Simulation summary

Q: What does PET-OMAD-S (machine-learned potential) give for Ca2Ba2As2O (I4/mmm)?
A: The volume is 26.1 Å³ per atom.

Q: What does PET-OMat-S (machine-learned potential) give for Au2BaBAs (I4mm)?
A: The energy of formation is -0.25 eV per atom.